Calculated properties

gas-phase dissociative electron attachment e⁻ + SeH(NHMe) → Se(NHMe)⁻ + H; B2GP-PLYP-D3(BJ)//ωB97X-D3(BJ) (remark: not checked against measurements); thermochemical threshold at 0 K: 1.35 eV
amorphous SiO2 with 4.1 OH/nm², acetic acid adsorbed, surface cell area 1.45 nm²; transition-state theory on r²SCAN+rVV10 (remark: not checked against measurements; one patch of a glass that a learned potential made; the slab has a lower form); Arrhenius activation energy of molecular desorption at 250 °C: 1.00 eV; log10 A (s⁻¹), molecular desorption, 250 °C: 17.8; base-10 logarithm of the rate constant for desorption of the intact molecule in s⁻¹ at 150 °C: 5.9; base-10 logarithm of the rate constant for desorption of the intact molecule in s⁻¹ at 250 °C: 8.2; base-10 logarithm of the rate constant for desorption of the intact molecule in s⁻¹ at 350 °C: 9.7; base-10 logarithm of the rate constant for desorption of the intact molecule in s⁻¹ at 450 °C: 10.8
Al-doped 4H-SiC (P6₃mc, 1.0×10²¹ cm⁻³, 2.08% of Si sites substituted), neutral dopants periodically arranged on hexagonal sites (4 C neighbors, symmetry 3m), undoped lattice constants from r2SCAN, SOC omitted; HSE06 on r²SCAN geometries (remark: not checked against measurements; another form is close in energy, and other methods may prefer it); folding-corrected band slope dE/dk at the Fermi surface relative to the undoped band's: 0.98; fraction of spectral weight remaining in the unfolded band at the Fermi surface (FS): 90 %; fraction of the band's weight on aluminum at the Fermi surface: 1.8 %; fraction of the band on the replaced host atom prior to doping, at the Fermi surface: 0.5 %
IrCl adsorbed on Ir(111) precovered with 5.8 I per nm², 1.03 nm² cell; optB88-vdW//rev-vdW-DF2 (remark: the same calculation in rev-vdW-DF2 missed its lab check on clean surfaces); formation energy relative to Ir(s), HCl(g) and H2(g): 0.18 eV; change in adsorption energy relative to the clean surface (positive = weaker binding): 0.28 eV
gas-phase dissociation GaH2(SMe)⁺ → GaH2 + SMe⁺; ωB97M-V//ωB97X-D3(BJ) (remark: not checked against measurements); ΔE_diss(0 K): 3.87 eV
amorphous ternary oxide containing indium and zinc in a mole ratio of 1 to 1, O atom (bonded to 4 In; 3.47 Å from the defect) at an O vacancy (charge 0; the missing O was bonded to 3 In; nearest metals In at 1.8 Å, In at 1.9 Å, In at 2.7 Å, Zn at 3.0 Å and Zn at 3.3 Å); HSE06 on r²SCAN geometries (remark: such values missed their lab check; a learned potential made the glass); ¹⁷O QCC (C_Q): -2.11 MHz
As2CuY (No. 129), r2SCAN-optimized geometry; GGA-PBEsol; average Fermi velocity: 11.0 ×10⁵ m/s
4H-CSi, Ti_i diffusion, path: the lowest for long-range travel within one plane, charge +2; r²SCAN (remark: the supercell may bias an open shell's anisotropy; not checked against measurements); ΔP_min, lowest principal value of the transition-state elastic dipole tensor less the orientational average of the ground-state one (P > 0 for expansion): -10.4 eV; intermediate principal component of the activation elastic dipole, saddle point minus orientation-averaged ground state (positive if it expands the crystal): 0.3 eV; highest principal value of the activation elastic dipole tensor (saddle point minus orientation-averaged ground state, positive for expansion): 23.1 eV
reaction Mo(CH2CHCH2)Cp(CO)2* → MoCp(CO)2* + CH2CHCH2* on Mo(110) precovered with 1.1 (Cp) per nm², supercell area of 1.75 nm²; harmonic transition-state theory on r²SCAN+rVV10//rev-vdW-DF2 (remark: the same calculation in rev-vdW-DF2 missed its lab check on clean surfaces' barriers; the saddle has no imaginary mode on a rigid slab; may be too fast, as any rise to the separated fragments isn't counted); log10 of the unblocked reaction probability per gas-surface encounter at 300 °C (no blocking by the layer): 0.0
SiHBr3* dissociation into SiBr3* and H* on the Si-terminated C49-TiSi2(021) surface (a < c < b); RPBE//rev-vdW-DF2 (remark: not checked against measurements); reaction energy at infinite separation of the adsorbed species: -0.52 eV
amorphous ternary oxide containing indium and gallium in a mole ratio of 1 to 1, O atom (bonded to 3 In and 1 Ga; to 2 In and 1 Ga without the defect; 2.95 Å from the defect) at interstitial H (charge -1; as a hydroxyl; nearest metals Ga at 2.5 Å, Ga at 2.5 Å, Ga at 2.5 Å, In at 2.5 Å and Ga at 3.1 Å); r²SCAN (remark: not checked against measurements; a learned potential made the glass; metals trap two of the electrons, and in HSE06 such forms are almost never as stable as charge +1; includes a lasting rearrangement of the glass; without the cell's charged background, about 0.2 eV higher per unit of positive charge; with the core hole its sign may differ); initial-state O 1s core-level shift (CLS) from the mean O binding energy in the defect-free film: 0.07 eV; O 1s BE shift (initial state only, same atom, defective minus pristine): 0.13 eV
initially unpassivated, dimerized silicon (100) in the buckled p(2×2) structure, after adsorbing 5.1 chlorine atoms per nm², removal of one surface atom as SiCl(g), 1.18 nm² supercell; RPBE//r²SCAN+rVV10 (remark: not checked against measurements; an upper bound); lowest-energy removal cost among the sites examined, any ligands taken off the surface: 5.04 eV
CsCl-type CaTl, r2SCAN-optimized geometry; PBEsol + Boltzmann transport with a constant mean free path (remark: the same calculation in r2SCAN missed its lab check); weak-field ordinary Hall coefficient at 295 K: 0.018 ×10⁻¹⁰ m³/C
ZrO2 in the tetragonal P42/nmc phase with 6.25% lutetium and 6.25% niobium substitution on the cation sublattice, fully relaxed Zr28Lu2Nb2O64 supercell, one special quasi-random structure; r²SCAN (remark: not checked against measurements); mean optical dielectric constant: 5.08
SnO2 (P42/mnm) with Mo on 2.08% of the Sn sites (5.7×10²⁰ cm⁻³), periodic array of neutral dopants, at the undoped r2SCAN lattice, no spin-orbit coupling; TASK on r²SCAN geometries (remark: not checked against measurements); calculated mean energy of the lowest majority-spin Mo d level in the gap (above the valence band edge): 1.63 eV; calculated bottom of the lowest majority-spin Mo d level in the gap (above the valence band edge): 1.62 eV; calculated top of the lowest majority-spin Mo d level in the gap (above the valence band edge): 1.63 eV; filling of the lowest majority-spin Mo d level in the gap: 100 %; share on Mo of the lowest majority-spin Mo d level in the gap: 77 %
gas-phase dissociative electron attachment e⁻ + SiMe3(StBu) → SiMe2(StBu) + CH3⁻; r²SCAN-D4//ωB97X-D3(BJ) (remark: not checked against measurements); thermochemical threshold at 0 K: 3.60 eV